Q: What does PET-MAD-S 1.6 (machine-learned potential) give for WSiC2 (R3m)?
A: The shear modulus (Hill average) is 46.16 GPa, the Young's modulus (Hill average) is 130.0 GPa, the elastic constant C11 is 371.6 GPa, the elastic constant C12 is 153.5 GPa, the elastic constant C13 is 144.1 GPa and the elastic constant C33 is 525.6 GPa.

Q: What does r2SCAN give for an ultrathin sheet of TiSnPt2Se8?
A: The electron affinity is 4.89 eV.

Task: estimate the PBEsol result for the (100) surface of Ta3Ni4 (I4/mmm) (7.8 Å film).
Answer: work function 4.16 eV

Q: What does HSE06 give for BeLa3CrS7 (P63) (remark: not the ground state)?
A: The lattice constant a is 10.12 Å and the lattice constant c is 6.049 Å.